## Cu1 K1 S1 [No. 62]
r²SCANh results
heat of formation: -0.9 eV/atom

## NaLa2TaO6 [P21/c]
HSE results
heat of formation: -3.2 eV/atom